Computed values

According to r2SCAN ΔSCF on r2SCAN+rVV10 geometries, a Hf atom (in C7H11HfN; bonded to N and 5 C, and to 3 O of the surface) of the adsorbed product of the step O-H* + O-Hf(C5H5)(NMe2)2* → (O)2Hf(C5H5)(NMe2)* + HNMe2 (earlier: HfCp(NMe2)3 binds at O-H and loses NMe2 as HNMe2) on OH-terminated m-HfO2(001) (7.6 bridging OH nm⁻²) (surface coverage 0.95 nm⁻²) (remark: its lab check passed, but had no case like this; the product may have lower forms; less sure for a transition metal in a compound) has a Hf 4f7/2 CLS relative to the substrate component of -0.02 eV, an initial-state contribution to the Hf 4f7/2 core-level shift relative to the substrate peak of -0.04 eV and a screening component of the substrate-referenced hafnium 4f7/2 binding-energy shift of 0.02 eV.